DFT results

Crystal & Symmetry & Theory & ρ × λ parallel to the c axis [10⁻¹⁶ Ω m²] \\
\hline
Li-Cu compound LiCu & P4/mmm, #123 & r2SCAN meta-GGA & 8.898 \\